- monoclinic HfO2 (space group P21/c), La on Hf's site next to Nb on Hf's site, in its lowest form at each charge: DD-r2SCAN (remark: the supercell may bias an open shell's anisotropy; not checked against measurements) ∂E^f/∂ε_biax, (001) plane, tensile ε > 0, q = -1, E_F = VBM -274 meV/%, dE_f/dε (uniaxial stress ∥ [100], tensile ε > 0, q = -1, E_F = E_VBM) -121 meV/%
- α-Al2O3 (space group R-3c), Ga on Al's site next to Y on Al's site, in its lowest form at each charge: r²SCAN (remark: the supercell may bias an open shell's anisotropy; not checked against measurements) ∂E^f/∂ε_biax, (001) plane, tensile ε > 0, q = +1, E_F = VBM -433 meV/%, rate of change of the formation energy with uniaxial-stress tensile strain along [100], q = +1, Fermi energy at the valence band edge, lowest value over orientations -175 meV/%, max ∂E_form/∂ε for [100] uniaxial stress, tension positive, maximum taken over orientations, charge state q = +1, ε_F = VBM -133 meV/%
- α-quartz SiO2 (space group P3221), B on Si's site next to Ga on Si's site, in its lowest form at each charge: HSE06 (remark: the pair may not be bound; not checked against measurements) ∂E^f/∂ε_biax, (001) plane, tensile ε > 0, q = -2, E_F = VBM 6 meV/%, rate of change of the formation energy with uniaxial-stress tensile strain along [100], q = -2, Fermi energy at the valence band edge, lowest value over orientations -20 meV/%, max ∂E_form/∂ε for [100] uniaxial stress, tension positive, maximum taken over orientations, charge state q = -2, ε_F = VBM 27 meV/%
- monoclinic Ga2O3, germanium–iron complex (Ge_Ga–Fe_Ga), in its lowest form at each charge: HSE06 (remark: the pair may not be bound; the supercell may bias an open shell's anisotropy; not checked against measurements) ∂E^f/∂ε_biax, (001) plane, tensile ε > 0, q = +2, E_F = VBM 33 meV/%, dE_f/dε (uniaxial stress ∥ [100], tensile ε > 0, q = +2, E_F = E_VBM) 32 meV/%
- quartz-type GeO2, nitrogen–nitrogen complex (N_O–N_O), in its lowest form at each charge: r²SCAN (remark: the supercell may bias an open shell's anisotropy; not checked against measurements) ∂E^f/∂ε_biax, (001) plane, tensile ε > 0, q = +1, E_F = VBM 113 meV/%, rate of change of the formation energy with uniaxial-stress tensile strain along [100], q = +1, Fermi energy at the valence band edge, lowest value over orientations -11 meV/%, max ∂E_form/∂ε for [100] uniaxial stress, tension positive, maximum taken over orientations, charge state q = +1, ε_F = VBM 100 meV/%